DFT results

Formula	Symmetry	Method	Computed minimum direct energy gap [eV]
MgPb3O4	P-43m	DFT-r2SCAN	1.571